Calculated properties

* reaction Hacac* → acac* + H* on Al/Co-terminated CoAl(110), Hacac: acetylacetone (enol), acac: acetylacetonate: RPBE//rev-vdW-DF2 (remark: not checked against measurements) reaction energy with each species adsorbed separately -0.94 eV
* AlCl3 on unpassivated, bare Re(0001), undissociated, 0.95 molecules/nm²: r²SCAN+rVV10 surface deformation energy 0.20 eV, adsorbate deformation energy 0.81 eV, adsorbate-surface interaction energy relative to the deformed fragments -3.64 eV, ΔE_c,nl on adsorption (nonlocal dispersion term) -0.59 eV, change in zero-point vibrational energy on adsorption 0.02 eV, ω_max of the adsorbate (harmonic) 478 cm-1
* B + Zr system (two neutral atoms in free space), state: lowest found, energy reference: free atoms: scalar-relativistic CCSD(T) (remark: not checked against measurements) pair interaction energy at an interatomic distance of 1.5 Å 0.913 eV, pair interaction energy at an interatomic distance of 1.6 Å -0.572 eV, pair interaction energy at an interatomic distance of 1.8 Å -1.807 eV
* free-standing SnO monolayer with Sn at the O site: rev-vdW-DF2 (remark: such values missed their lab check) charge-state transition level (-/2-) referenced to the VBM 2.54 eV, charge-state transition level (-/2-) under the CBM 0.51 eV, (-1/-2) transition level referenced to vacuum -3.05 eV